First-principles data

When the nitrogen-on-oxygen substitutional defect in InGaZnO<sub>4</sub> (amorphous, low density, 5.53 g/cm³) (relative to half a molecule each of N<sub>2</sub> and O<sub>2</sub>, electron chemical potential at the CBM, O site with original nearest neighbours Ga at 1.81, 1.90 Å and In at 2.14 Å) is calculated with DD-PBE0 (remark: a learned potential made the glass; not checked against measurements, and a related check on crystals missed; a single hole may be bound too weakly; one site in one model), the formation energy at charge 0 is 4.64 eV.